Computed values

cyclo-CCHCHCHCHCH adsorption structure on Mo(110)
functional: rev-vdW-DF2
nearest-neighbour C_ads–Mo_surf distance: 2.19 Å
max. C-C bond length (adsorbate): 1.53 Å